Crystal  Symmetry  System  Functional  Remark  Result
one oxygen atom introduced into the amorphous Ti42C17N41 structure  -  average over simulation cells, zero-point energy not included  PBEsol on rescaled r2SCAN geometries  not checked against measurements; an unconverged hop may be higher; a cell of the glass isn't fully settled; the settled glass's own saddles weren't calculated, which makes the barrier unsure; for H in metallic glasses such barriers are mostly above the measured ones; a learned potential made the glass  E_a,perm (per atom, vs. triplet O2 gas) -0.61 eV
rutile SnO2  P4_2/mnm  Al-Al pair (Al_Sn–Al_Sn), lowest-energy configuration for each charge state  DFT-r2SCAN  the pair may not be bound; not checked against measurements  trace of the relaxation volume tensor for q = -2, E_F at the VBM -14.4 Å3; relaxation volume at charge -2, Fermi level at the bottom of the conduction band -31.5 Å3; strain derivative of the defect formation energy, dE_f/dε, for biaxial tension in the (001) plane, q = -2, E_F at the VBM 146 meV/%; formation energy strain slope, uniaxial tension ∥ [100], q = -2, E_F − E_VBM = 0 29 meV/%
gas-phase ligand-exchange reaction WO(CH3)2F2 + Al(CH3)3 → WO(CH3)3F + Al(CH3)2F  -  -  PBE0-D3(BJ)//ωB97X-D3(BJ)  not checked against measurements  singlet TS enthalpy at 298 K with respect to the isolated reactants (step 2 of 2) -64.1 kJ/mol
Ga2O3 with an amorphous structure  -  O atom (bonded to 3 Ga; 3.38 Å from the defect) at an O vacancy holding two H (charge 0; as two H on metals; the missing O was bonded to 3 Ga; nearest metals Ga at 1.6 Å, Ga at 2.0 Å, Ga at 2.1 Å, Ga at 3.0 Å and Ga at 3.6 Å)  HSE06 on r2SCAN geometries  such values missed their lab check; a learned potential made the glass  ¹⁷O quadrupolar coupling constant C_Q 5.95 MHz
amorphous In-Zn oxide (In:Zn = 1:3)  -  O atom (bonded to 2 In and 1 Zn; 3.68 Å from the defect) at interstitial H (charge -1; as a hydroxyl; nearest metals Zn at 2.3 Å, Zn at 2.5 Å, Zn at 2.7 Å, In at 2.7 Å and In at 2.7 Å)  LAK on r2SCAN geometries  such values missed their lab check; a learned potential made the glass; it may ionize in a larger cell; metals trap two of the electrons, and in HSE06 such forms are almost never as stable as charge +1  ¹⁷O quadrupolar coupling constant C_Q 3.63 MHz
a-InGaZnO4 at a low density of 4.75 g/cm³  -  O atom (neighbours Ga at 1.82 Å (which has 4 O), Zn at 1.86 Å (3 O), Zn at 1.88 Å (3 O); 3.32 Å from the defect) at an O vacancy (charge 0; the missing O was bonded to 1 In, 1 Ga and 1 Zn; nearest metals In at 1.7 Å, Ga at 1.7 Å, Zn at 2.4 Å, Ga at 3.0 Å and Zn at 3.7 Å), 1 eV line broadening, absolute energy scale set by the measured peak of ZnO  LAK with a full core hole on r2SCAN geometries  such values missed their lab check; a learned potential made the glass  O K-edge absorption threshold (taken at a cross-section of 0.25 Mb) 532.47 eV; centroid energy of the O K-edge absorption spectrum between 528 and 548 eV 538.69 eV; position of the 1st of 2 absorption peaks at the O K edge 534.0 eV; O K-edge photoabsorption peak location (no. 2 of 2) 543.1 eV
zinc-blende ZnS  F-43m  substitutional Nb on the Zn site  DD-RSH-CAM  -  highest stable charge state 3 e; lowest stable charge state q 0.00 e
indium zinc oxide (amorphous, 1 In per 1 Zn)  -  O atom (bonded to 2 In and 2 Zn; 3.44 Å from the defect) at interstitial H (charge +1; as a hydroxyl; nearest metals Zn at 2.5 Å, Zn at 2.5 Å, Zn at 2.5 Å, In at 2.7 Å and In at 2.8 Å)  DFT-r2SCAN  not checked against measurements; a learned potential made the glass; includes a lasting rearrangement of the glass; without the cell's charged background, about 0.2 eV higher per unit of positive charge; with the core hole its sign may differ  O 1s XPS binding energy shift (initial-state approximation) referenced to the mean of all O sites in the defect-free film 0.34 eV; O 1s BE shift (initial state only, same atom, defective minus pristine) 0.27 eV
Ge(100)-(2×1), with one H on each dimer atom  -  etch step (*Ge)GeF3 + F(g) → *Ge• + GeF4(g) (F• breaking the last Ge-Ge back bond; once the site has reacted with 2 HF), 1.28 nm² cell  HSE06-D3(BJ)//r2SCAN+rVV10  not checked against measurements  ΔE_rxn (separated reactants → separated products) -2.41 eV
aqueous conversion of [TaO(C2H4NO2)(OH)3]⁻ (distorted octahedral, singlet, ligand bound by 1 O on N and 1 carbonyl O, protonated at amide N) to [Ta(C2H4NO2)(OH)5]⁻ (pentagonal bipyramidal, singlet, ligand bound by 1 O on N and 1 carbonyl O, protonated at amide N)  -  balanced by liquid water; ligand, in any protonation state: acetohydroxamate  ωB97M-V/SMD//B3LYP-D4 with no outer waters  not checked against measurements  ΔG⦵ at 25 °C 27.0 kJ/mol
AbA–BcB stacking of bilayer MoSSe with its S-Mo-Se sheets in S-to-S contact  -  -2% equibiaxial strain, bottom-up stacking notation, uppercase anions  HSE06 on r2SCAN+rVV10 geometries  not checked against measurements  energy difference between the two topmost valence bands at K 57 meV; interlayer electrostatic potential difference (top minus bottom, averaged over each layer's atoms) -54.1 mV
bare Rh(111)  -  surface Rh atom (bonded to 9 Rh, and to Cl and W of the adsorbate; 0.2 Å above the adsorbate-free surface's top heavy atom) beside intact adsorbed WOCl4, coverage 1.01 per nm²  r2SCAN on r2SCAN+rVV10 geometries  partly dissociated, with a bond stretched by over 18%; at best metastable, as a reacted form is lower  Bader charge on Rh in the ground state 0.00 e; Bader charge on core-ionised Rh, counting the hole's positive charge -0.11 e
otherwise H-saturated 3C-SiC(001)-2×1 slab  -  reaction CH3* + H* → CH2* + H2(g) (elimination from an adsorbed fragment; the group's H leaves with the other site's H) at the two atoms of one dimer (Si-CH3 and Si-H), 1.52 nm² surface cell  HSE06-D3(BJ)//r2SCAN+rVV10  not checked against measurements; a structure isn't fully relaxed; its electronic state is in doubt  net reaction energy to the desorbed, separated products 3.59 eV; desorption energy of the gaseous product 0.05 eV
clean p(2×2)-reconstructed Si0.5Ge0.5(100) surface with asymmetric dimers  -  Cl atom (bonded to Si of the surface) of reacted BCl3 (split into BCl2 (on Ge) and Cl (on Si)), adsorbed at an areal density of 0.82/nm²  HSE06 ΔSCF on r2SCAN+rVV10 geometries  its lab check passed, but had no case like this; one random arrangement of the alloy; other products may be lower  E_B(Cl 2p3/2) (adsorbate-free surface E_vac = 0, calibrated to one experimental line) 203.81 eV
clean (110) surface of copper  -  C atom (in C2H6Al; bonded to 3 H and Al, and to Cu of the surface) of the adsorbed product of the step AlMe3 → AlMe2* + Me*, adsorbed at an areal density of 0.93/nm²  r2SCAN+rVV10  the product may have lower forms  smallest bond length d(C–H) 1.09 Å; d_max(C–H) 1.11 Å; C-Al bond distance 2.04 Å; carbon–copper bond distance to the surface 2.27 Å; vertical offset Δz from the highest non-H atom of the pre-adsorption surface 2.3 Å
elementary step MoCl4* → MoCl3* + Cl* on Si-terminated MoSi2(112) (tetragonal phase) at an initial Cl* coverage of 8.1 nm⁻²  -  surface cell area 1.24 nm²  harmonic transition-state theory on RPBE//rev-vdW-DF2  the surface itself rearranges; the layer has a lower arrangement that the search missed; may include a further rebuilding of the surface; no saddle, and the path may rise further; may be too fast, as any rise to the separated fragments isn't counted; the reactant is unbound in this method, so this means little  log10 of the forward rate coefficient in s⁻¹ at 200 °C -35.0; log10 of the forward rate coefficient in s⁻¹ at 300 °C -27.2; log10 of the forward rate coefficient in s⁻¹ at 400 °C -21.8
trigonal Ta2N  P-31m  interstitial Ir (Ir_i) diffusion  PBEsol on r2SCAN geometries  not checked against measurements; a lower, disordered structure isn't counted  migration barrier within the (001) plane 1.03 eV; activation energy for migration in three dimensions 2.03 eV; dissolution energy of Ir at the rate-limiting saddle point (reference: bulk iridium) 7.71 eV
hydroxylated (101) face of α-cristobalite SiO2 with 4.9 OH nm⁻² present as single silanols  -  band of the symmetric N-C stretch of CH3 bonded to N (3 modes per cell) at the reacting site after the step O-SiMe3* + Sn(NMe2)4 → O-Sn(NMe2)3* + SiMe3(NMe2) (earlier: SiMe3(NMe2) binds at O-H and loses NMe2 as HNMe2), cell area 1.6 nm²  rev-vdW-DF2  the product may have lower forms  mean length of the bonds involved in the stretch 1.467 Å
loss of one H atom from adsorbed SiH2 to the Si/Ti-terminated Ti5Si3(0001) surface, leaving SiH* and H*  -  -  harmonic transition-state theory on rev-vdW-DF2  this method missed its lab check on barriers; the program warned about an electronic state; the barrier may be too low, as DFT didn't follow the whole path  log10 of the forward rate coefficient in s⁻¹ at 200 °C 9.8; log10 of the forward rate coefficient in s⁻¹ at 300 °C 10.5; log10 of the forward rate coefficient in s⁻¹ at 400 °C 10.9; log10(k_rev/s⁻¹) at 300 °C, per site at unit coverages 2.6
β-Si3N4  -  B-Mg pair (B_Si–Mg_Si), charge 0, spin 1/2, about C1 symmetry, nucleus: B with 3 N at 1.48 to 1.50 Å, part of the defect, 2.75 Å from the atom with the most spin  DD-PBE0 on HSE06 geometries  -  ¹¹B isotropic HFCC 0.05 MHz; dipolar hyperfine coupling T of ¹¹B (A∥ = a_iso + 2T) 0.82 MHz; ¹¹B quadrupolar coupling constant C_Q 3.41 MHz; N↑ − N↓ in the atom's Voronoi cell -0.001 electrons
perovskite CaTiO3 with 2 In substituting for Ti and 1 O vacancy per 8 formula units  -  minimum-energy configuration among those sampled, fully optimized, P1 symmetry, a ≤ b ≤ c in pseudocubic notation, monodomain, clamped-cell response at 0 K  DFT-PBEsol  the same calculation in r2SCAN+rVV10 missed its lab check; the cell is polar, so this may be a frozen ferroelectric's response; r2SCAN+rVV10 overestimates undoped CaTiO3's permittivity  orientationally averaged static dielectric constant 62.4; static dielectric tensor component ε_aa 70.7; b-axis static dielectric constant 67.7; total (ionic + electronic) dielectric constant in the c direction 48.8
fluorinated anatase TiO2(101), with 5.2 terminal F and 5.2 bridging F per nm², after adsorbing 1.7 HF per nm²  -  1.16 nm² surface cell  HSE06//r2SCAN+rVV10  a rebuilt layer, which a real surface needn't reach  vacuum-level shift ΔE_vac from the unmodified surface, with the slab-interior potential as reference -0.90 eV
monoclinic Al7BN8  Cm  substitutional Au on the B site, ordered alloy  DD-RSH-CAM  -  d_NN(Au–N) at q = +2 2.05 Å; Au dopant offset from the lattice site at q = +2 0.24 Å; d_NN(Au–N) at q = +1 2.12 Å; Au dopant offset from the lattice site at q = +1 0.08 Å; d_NN(Au–N) at q = 0 2.16 Å; Au dopant offset from the lattice site at q = 0 0.23 Å
α-BeO  -  F-H pair (F_O–H_i), charge -2, Cs symmetry, atom: the defect's F, with 3 Be as neighbours  DFT-r2SCAN  -  Einstein wavenumber ν̃_E in the stiffest direction with the remaining atoms held fixed 717 cm⁻¹; Einstein wavenumber along the intermediate principal axis (all other atoms fixed) 328 cm⁻¹; single-atom vibrational frequency in the softest direction with all other atoms frozen 254 cm⁻¹